| compound | space group | case | method | electronic density of states near the Fermi level (within about 0.4 eV) [states/eV per atom] |
|---|---|---|---|---|
| Sn$_3$C$_2$Ge | P6$_3$mc, #186 | biaxially strained by -1.5% in the (11-20) plane | RPBE | 0.170 |